Computed values

Crystal & Symmetry & Theory & Remark & Excess enthalpy over a mechanical mixture of Fd-3m Y2Hf2O7 and Fd-3m Y2Zr2O7 [meV/atom] \\
\hline
Y4Hf3ZrO14 & No. 166 & PW91 & doubtful: it includes the strain energy of another functional's geometry & 0.155 \\